At the GGA-PBEsol level, a two-dimensional (2D) nanosheet of Sn2TiZrS8 (+1.5% biaxial strain in its plane) shows a calculated band gap of 0.8 eV.
At the SevenNet-0 (machine-learned potential) level, HfWO5 (Pm) (+0.75% biaxial strain in the (100) plane) shows a strain energy Es of 0.995 meV per atom and a mean in-plane stress σ∥ (positive = tensile) of 1.445 GPa.
At the GGA-PBEsol level, Nb2TaN3 (R32) (-3% biaxial strain in the (0001) plane) shows a frequency of the lowest Γ-point optical mode (negative values denote imaginary frequencies) of 253.7 cm-1.
According to GGA-PBE, VGeSi (I4mm) has a calculated band gap of 0.0 eV.